Task: estimate the rev-vdW-DF2 result for the reaction Ni(EtCp)2* → Ni(EtCp)* + (EtCp)* on Ni/Si-terminated NiSi(111) (remark: this method missed its lab check; only an estimate, as no saddle converged).
Answer: ETS − EIS, with the adsorbed reactant as initial state 0.76 eV and apparent activation barrier, referenced to the gas-phase reactant -1.39 eV

Q: What does rev-vdW-DF2 give for RuO3(OH)* dissociation to RuO4* + H* at the (0001) surface of ruthenium (remark: this method missed its lab check)?
A: The ETS − EIS, with the adsorbed reactant as initial state is 0.92 eV.

Task: estimate the optB88-vdW//rev-vdW-DF2 result for CHCHCH* ⟶ CHCHC* + H* at the Ni-terminated (100) facet of δ-phase Ni2Si (lattice constants b < a < c) (remark: the same calculation in rev-vdW-DF2 missed its lab check).
Answer: ETS − EIS, with the adsorbed reactant as initial state 0.76 eV

Task: estimate the rev-vdW-DF2 result for the reaction SiClF2* → SiClF* + F* on Si-terminated NbSi2(10-12) (remark: this method missed its lab check).
Answer: ETS − EIS, with the adsorbed reactant as initial state 0.27 eV

Task: estimate the rev-vdW-DF2 result for the dissociation of adsorbed Al(N(CH3)2)(C2H5)2 into adsorbed Al(C2H5)2 and adsorbed N(CH3)2 on Al/Sc-terminated Al3Sc(111) (remark: this method missed its lab check).
Answer: ETS − EIS, with the adsorbed reactant as initial state 0.61 eV and apparent activation barrier, referenced to the gas-phase reactant -1.26 eV

Task: estimate the rev-vdW-DF2 result for Rh(CH2CHCH2)* dissociation to Rh(CH2CHCH)* + H* at the (211) surface of rhodium (remark: this method missed its lab check).
Answer: ETS − EIS, with the adsorbed reactant as initial state 0.43 eV

Task: estimate the rev-vdW-DF2 result for splitting of chemisorbed Si3H8 into adsorbed SiH3SiHSiH3 and a hydrogen adatom on Si-terminated TaSi2(10-12) (remark: this method missed its lab check; the barrier may be too low, as DFT didn't follow the whole path; it probably has a faster way to split).
Answer: ETS − EIS, with the adsorbed reactant as initial state 0.31 eV and apparent activation barrier, referenced to the gas-phase reactant -0.84 eV

Task: estimate the optB88-vdW//rev-vdW-DF2 result for the reaction Ni(tmeda)Cl* → Ni(tmeda)* + Cl* on Si-terminated NiSi2(111) (tmeda: tetramethylethylenediamine) (remark: the same calculation in rev-vdW-DF2 missed its lab check; the barrier may be far too high, as the path may not begin at the reactant's lowest pose).
Answer: ETS − EIS, with the adsorbed reactant as initial state 0.48 eV

Task: estimate the r²SCAN+rVV10//rev-vdW-DF2 result for the dissociation of adsorbed Mo(NH2)(CO) into adsorbed Mo(NH)(CO) and H on Mo/N-terminated β-Mo2N(001) (remark: the same calculation in rev-vdW-DF2 missed its lab check).
Answer: ETS − EIS, with the adsorbed reactant as initial state 1.33 eV

Q: What does rev-vdW-DF2 give for CH3Br* dissociation to CH3* + Br* at the (321) surface of molybdenum (remark: this method missed its lab check)?
A: The ETS − EIS, with the adsorbed reactant as initial state is 0.11 eV and the apparent activation barrier, referenced to the gas-phase reactant is -0.93 eV.

Q: What does RPBE//rev-vdW-DF2 give for CH3CO* dissociation to CH2CO* + H* at the (0001) surface of cobalt?
A: The ETS − EIS, with the adsorbed reactant as initial state is 0.87 eV.

Q: What does rev-vdW-DF2 give for the reaction SiH2N(CH3)2* → N(CH3)2* + SiH2* on Si-terminated Mo5Si3(110) (remark: this method missed its lab check)?
A: The ETS − EIS, with the adsorbed reactant as initial state is 0.88 eV.

Q: What does optB88-vdW//rev-vdW-DF2 give for AlI2_ads → AlI_ads + I_ads on aluminum-terminated theta-phase CuAl2(001) (remark: the same calculation in rev-vdW-DF2 missed its lab check)?
A: The ETS − EIS, with the adsorbed reactant as initial state is 0.34 eV.

Q: What does rev-vdW-DF2 give for the reaction CF3C(O)O* → CF3* + CO2* on Ir(211) (remark: this method missed its lab check)?
A: The ETS − EIS, with the adsorbed reactant as initial state is 2.11 eV.

Task: estimate the RPBE//rev-vdW-DF2 result for SiHI3* dissociation to SiHI2* + I* at the (111) surface of copper (remark: it probably has a faster way to split; a reactant or product has no intact minimum; the reactant is unbound in this method, so this means little).
Answer: ETS − EIS, with the adsorbed reactant as initial state 0.09 eV

Task: estimate the RPBE//rev-vdW-DF2 result for the reaction tmeda* → CH3N(CH2)CH2CH2N(CH3)CH3* + H* on Al/Ni-terminated NiAl(110) (tmeda: tetramethylethylenediamine) (remark: the reactant is unbound in this method, so this means little).
Answer: ETS − EIS, with the adsorbed reactant as initial state 1.46 eV

Task: estimate the rev-vdW-DF2 result for the reaction Ru(dmbd)(CO)* → Ru(CO)* + dmbd* on Ru/Si-terminated CsCl-type RuSi(110) (dmbd: 2,3-dimethylbutadiene) (remark: this method missed its lab check).
Answer: ETS − EIS, with the adsorbed reactant as initial state 1.95 eV

Task: estimate the r²SCAN+rVV10//rev-vdW-DF2 result for the reaction Ta((CH3)3CN)(N(CH3)2)3(NH2)* → Ta((CH3)3CN)(HN(CH3)2)(N(CH3)2)2(NH)* on N-terminated ε-TaN(10-11) (remark: the same calculation in rev-vdW-DF2 missed its lab check).
Answer: ETS − EIS, with the adsorbed reactant as initial state 1.31 eV

Q: What does optB88-vdW//rev-vdW-DF2 give for the dissociation of adsorbed Hf(N(CH3)2)(NH) into adsorbed Hf(NH) and adsorbed N(CH3)2 on Hf/N-terminated HfN(100) (remark: the same calculation in rev-vdW-DF2 missed its lab check; the program warned about an electronic state)?
A: The ETS − EIS, with the adsorbed reactant as initial state is 1.30 eV.

Task: estimate the RPBE//rev-vdW-DF2 result for the dissociation step *AlH(CH3) → *AlH + *CH3 on the (110) facet of CoAl terminated by both Al and Co.
Answer: ETS − EIS, with the adsorbed reactant as initial state 1.82 eV

Q: What does optB88-vdW//rev-vdW-DF2 give for splitting of chemisorbed CH3CH2CH into adsorbed CH3CH2C and a hydrogen adatom on Si-terminated Mo3Si(110) (remark: the same calculation in rev-vdW-DF2 missed its lab check)?
A: The ETS − EIS, with the adsorbed reactant as initial state is 0.44 eV.

Task: estimate the r²SCAN+rVV10//rev-vdW-DF2 result for the decomposition of adsorbed Al(acac)(CH3)2 to adsorbed Al(CH3)2 and an adsorbed acetylacetonate ligand on the Al/Rh-terminated (110) surface of RhAl (acac: acetylacetonate) (remark: the same calculation in rev-vdW-DF2 missed its lab check; only an estimate, as no saddle converged).
Answer: ETS − EIS, with the adsorbed reactant as initial state 1.31 eV and apparent activation barrier, referenced to the gas-phase reactant -0.54 eV

Task: estimate the RPBE//rev-vdW-DF2 result for CH3CNCH3* → CH3CNCH2* + H* on Al/Ir-terminated IrAl(110) (remark: a stray imaginary mode, so a lower structure may lie near).
Answer: ETS − EIS, with the adsorbed reactant as initial state 1.19 eV

Q: What does rev-vdW-DF2 give for the SiHF* → SiH* + F* step on the Si-terminated PtSi(011) slab (axes b < a < c) (remark: this method missed its lab check)?
A: The ETS − EIS, with the adsorbed reactant as initial state is 0.60 eV.